Within r2SCAN, Zn$_{3}$LiNaO$_{4}$ (Cm) is found to have a calculated minimum vertical gap between the valence and conduction bands of 1.94 eV.